Q: What does DD-PBE0 on HSE06 geometries give for a substitutional As impurity at the Si site (As_Si) in beta-Si3N4 in P63/m, No. 176 (charge -2, spin 1/2, about C1 symmetry, nucleus: Si with 4 N at 1.71 to 1.77 Å, 3.11 Å from the atom with the most spin) (remark: this charge is never the stable one)?
A: The net spin within the atom's Voronoi cell is 0.004 electrons.

Task: estimate the PBEsol on HSE06 geometries result for the Ge–vacancy pair (Ge_Si–V_Si) in Si (charge +1, spin 1/2, about Cs symmetry, nucleus: Ge with 3 Si at 2.40 to 2.44 Å, part of the defect, 3.78 Å from the atom with the most spin) (remark: sensitive to the k-mesh).
Answer: net spin within the atom's Voronoi cell 0.078 electrons

Q: What does DD-PBE0 on HSE06 geometries give for a substitutional C impurity at the O site (C_O) in ferroelectric orthorhombic HfO2 (charge -1, spin 1/2, on the O site with 4 Hf at a mean 2.18 Å, about C1 symmetry, nucleus: Hf with 6 O at 2.04 to 2.28 Å and 1 C at 2.19 Å, 2.19 Å from the atom with the most spin) (remark: the electron may be partly the host's own)?
A: The net spin within the atom's Voronoi cell is 0.058 electrons.

Q: What does r2SCAN on HSE06 geometries give for a Ti interstitial defect (Ti_i) in 4H-SiC (4H polytype, charge +3, spin 1/2, about Cs symmetry, nucleus: C with 4 Si at 1.84 to 1.89 Å, 3.92 Å from the atom with the most spin) (remark: a mean over unlike nuclei or directions)?
A: The net spin within the atom's Voronoi cell is 0.011 electrons.